* single silicon vacancy near the boundary between SiO₂ and (001) Si₀.₇₅Ge₀.₂₅ epitaxially strained to Si, 3.5 Å from interface 1 on the Si₀.₇₅Ge₀.₂₅ side, at a site with 1 Ge and 3 Si nearest neighbours: HISS (remark: one site in one model; a nearby site is lower; a lower state of another sort isn't counted; includes a wider rearrangement of the stack; not converged with the cell's size; the same calculation in HSE06 missed its lab check) 0/-1 CTL relative to the Si₀.₇₅Ge₀.₂₅ VBM 0.64 eV, -1/-2 CTL relative to the Si₀.₇₅Ge₀.₂₅ VBM 1.14 eV